Computed values

gas-phase dissociative ionization e⁻ + In(hmds) → In + hmds⁺ (rearranged) + 2 e⁻, hmds: bis(trimethylsilyl)amido
functional: PBE0-D3(BJ)//ωB97X-D3(BJ)
remark: not checked against measurements
thermodynamic threshold (T = 0 K): 9.01 eV

iPrOH adsorbed on Si(110), with one H on each top Si atom, coverage 0.80 per nm², intact
functional: HSE06-D3//r2SCAN+rVV10
remark: not checked against measurements
adsorption energy (negative if bound): -0.31 eV

Zn(C2H5)2F on W(110)
functional: rev-vdW-DF2
remark: an adsorbate has partly split; some starts fell apart, so it may be short-lived
net Bader charge of the adsorbate: -0.81 e
work function shift on adsorption at 1 adsorbate per 1.14 nm²: -0.36 eV
highest unscaled harmonic adsorbate frequency ω_max: 3001 1/cm

(-111)-oriented monoclinic ZrO2 after surface hydroxylation (4.5 × 10¹⁴ OH/cm² in bridging sites), Hf atom (in C11H24HfN3; bonded to 3 N and 5 C, and to O of the surface) of reacted HfCp(NMe2)3 (turned into C11H24HfN3 (with H from the slab, on O)), at a coverage of 0.75/nm²
functional: PBEsol ΔSCF on r2SCAN+rVV10 geometries
remark: its lab check passed, but had no case like this; its calibration, in a metal, may not carry over; other products may be lower; less sure for a transition metal in a compound
Hf 4f7/2 BE (vs. E_vac of the adsorbate-free surface, one-point calibration to experiment): 20.19 eV